At the DFT (PBE) level, Al2CS (space group R3m) (-3.6% biaxial strain in the (0001) plane, indexed on the ordered cell) shows a lattice constant a of 3.332 angstrom and a unit-cell parameter c of 18.50 angstrom.
According to DFT (PBE), a neutral Ga vacancy defect (next to 4 N) in Ga2Al2N3As (space group P3m1) (32-atom supercell, elemental reference states) (remark: doubtful) has a formation energy E_f of 0.58 eV.
At the DFT (PBEsol) level, the (11-20) surface of europium zinc phosphide EuZn2P2 (space group P-3m1) (film 8.0 angstroms in thickness) shows a net spin moment of 1.40 μB per atom.
At the DFT (PBEsol) level, Pt4GeSi (space group C2/m) (remark: doubtful: it includes the strain energy of another functional's geometry) shows a formation energy from the elements of -0.48 eV per atom.
According to DFT (PBEsol), Si substituting for P in cristobalite-type BPO4 (space group I-4) (1 in 5) has a calculated max. energy gap near EF of 6.950 eV and a calculated electronic gap between occupied and empty levels of 0.000 eV.
According to DFT (PBEsol), the (001) surface of ordered Ge0.25Si0.75 (space group Cmcm) (hydrogen-terminated film, 7.8 Å thick) has an ionization energy of 4.66 eV.
According to DFT (PBEsol), the zirconium vanadium nitride Zr2VN3 (space group P-3m1) (remark: doubtful) has a K0 of 280 GPa.
At the DFT (PBE) level, Sb2S3 (antimony sulfide) (space group Pnma) (remark: doubtful: it includes the strain energy of another functional's geometry) shows a formation energy from the elements of -0.21 eV per atom. Measurements on it find a formation enthalpy of -35.7 kcal/mol, or -0.31 eV/atom (291 K).
At the HSE06@PBE level, Ge2Sb2S5 (space group Cm) shows a calculated band gap of 0.45 eV.
According to PET-OMat-S+D3(BJ) (machine-learned potential), Sb2S2BrI (space group Pmn21) (remark: without LO-TO splitting) has a highest phonon wavenumber at q = 0 (without LO–TO splitting) of 314 1/cm.
At the AM05 level, the (001) surface of diamond cubic silicon (hydrogen-terminated film, 15.0 Å thick) (remark: doubtful: it includes the strain energy of another functional's geometry) shows an E_surf with the bulk solid and H2 molecules as reference states of 0.493 J/m2.
At the rVV10 level, Mg2GeSiN4 (space group Pc) shows a conduction-band effective mass of 0.30 m_e.